Computed values

ωB97X-D3(BJ) gives gaseous SiEt4 (name: tetraethylsilane) a ZPE correction of 7.207 eV.
ωB97X-D3(BJ) gives gaseous GeCl (name: chlorogermylidyne radical) a ZPE correction of 0.026 eV and a harmonic vibrational frequency of 417 1/cm.
ωB97X-D3(BJ) gives gaseous SbH2F⁺ (doublet, rearranged, cation of: fluorodihydridoantimony) a ZPE correction of 0.413 eV.
ωB97X-D3(BJ) predicts that gaseous Be(OH)⁺ (singlet, cation of: hydroxoberyllium) has a ZPE correction of 0.388 eV.
ωB97X-D3(BJ) gives gaseous Zn(vinyl)2⁺ (doublet, cation of: divinylzinc) a ZPE correction of 2.200 eV.
ωB97X-D3(BJ) gives gaseous ZnHMe (name: hydrido(methyl)zinc) a ZPE correction of 1.131 eV, a lowest harmonic frequency of 435 1/cm and a highest normal-mode frequency (harmonic) of 3130 1/cm.
ωB97X-D3(BJ) gives gaseous SnMe(OMe)2 (name: dimethoxo(methyl)tin) a ZPE correction of 3.233 eV.
ωB97X-D3(BJ) gives gaseous PdO (name: palladium monoxide) a ZPE correction of 0.034 eV and a harmonic vibrational frequency of 553 1/cm.
ωB97X-D3(BJ) predicts that gaseous AlMe2(SH)⁻ (doublet, anion of: dimethyl(sulfanyl)aluminium) has a ZPE correction of 2.158 eV.
ωB97X-D3(BJ) gives gaseous RuF2(OH)⁻ (quintet, anion of: difluoro(hydroxo)ruthenium) (remark: a ground state's spin is unsure) a ZPE correction of 0.410 eV, a lowest harmonic frequency of 77 1/cm and a highest normal-mode frequency (harmonic) of 3875 1/cm.
ωB97X-D3(BJ) predicts that gaseous TeMe(SMe)⁻ (doublet, anion of: (methanethiolato)(methyl)tellurium) has a ZPE correction of 2.025 eV.
ωB97X-D3(BJ) gives gaseous TaF (name: tantalum monofluoride) a ZPE correction of 0.042 eV and a harmonic vibrational frequency of 676 1/cm.
ωB97X-D3(BJ) predicts that gaseous GeCl3(acac)⁻ (doublet, anion of: (acetylacetonato)trichlorogermane) has a ZPE correction of 3.152 eV.
ωB97X-D3(BJ) predicts that gaseous Ga(allyl)3⁺ (doublet, cation of: tris(allyl)gallium) has a ZPE correction of 5.752 eV.
ωB97X-D3(BJ) predicts that gaseous SiHMe⁻ (doublet, anion of: hydrido(methyl)silicon) has a ZPE correction of 1.126 eV, a lowest harmonic frequency of 222 1/cm and a highest normal-mode frequency (harmonic) of 3081 1/cm.
ωB97X-D3(BJ) predicts that gaseous Nb(NH2)4 (name: tetraamidoniobium) has a ZPE correction of 2.721 eV.
ωB97X-D3(BJ) predicts that gaseous SnEt2⁺ (doublet, cation of: diethyltin) has a ZPE correction of 3.519 eV.
ωB97X-D3(BJ) gives gaseous SnH(OMe)2⁻ (singlet, anion of: hydridodimethoxotin) a ZPE correction of 2.385 eV.
ωB97X-D3(BJ) gives gaseous Si(NH2)2 (name: diamidosilicon) a ZPE correction of 1.432 eV, a lowest harmonic frequency of 311 1/cm and a highest normal-mode frequency (harmonic) of 3702 1/cm.
ωB97X-D3(BJ) predicts that gaseous GaH2(OH2) (name: aquadihydridogallium) has a ZPE correction of 0.990 eV, a lowest harmonic frequency of 127 1/cm and a highest normal-mode frequency (harmonic) of 3921 1/cm.
ωB97X-D3(BJ) predicts that gaseous AlCl2(NEtMe) (name: dichloro(ethylmethylamido)aluminium) has a ZPE correction of 3.136 eV.
ωB97X-D3(BJ) predicts that gaseous WCl5(NHMe)⁻ (doublet, anion of: pentachloro(methylamido)tungsten) has a ZPE correction of 1.658 eV.
ωB97X-D3(BJ) gives gaseous WI⁻ (quintet, anion of: tungsten monoiodide) (remark: a ground state's spin is unsure) a ZPE correction of 0.010 eV and a harmonic vibrational frequency of 168 1/cm.
ωB97X-D3(BJ) predicts that gaseous PtH2⁻ (doublet, anion of: platinum dihydride) has a ZPE correction of 0.272 eV.